Computed values

At the GGA-PBEsol level, a Ti-on-Ta substitution in Ta$_{2}$Pt$_{9}$Al (P4/mmm, no. 123) (1/4 substitution) shows an electronic DOS in a window of about ±0.4 eV centered on the Fermi energy of 0.587 states/eV per atom.
At the GGA-PBEsol level, Y$_{3}$O (P6$_{3}$22, no. 182) shows an electronic DOS in a window of about ±0.4 eV centered on the Fermi energy of 1.122 states/eV per atom.
According to optB88-vdW, a neutral W vacancy in TaWS$_{2}$Se$_{2}$ (R3m, no. 160) (simulation box of 24 atoms) has an electronic DOS in a window of about ±0.4 eV centered on the Fermi energy of 0.641 states/eV per atom.
According to r2SCAN-L, a neutral Hf vacancy (next to 3 Ge and 10 Hf) in Hf$_{3}$Ge (P1, no. 1) (simulation box of 32 atoms) has an electronic DOS in a window of about ±0.4 eV centered on the Fermi energy of 0.880 states/eV per atom.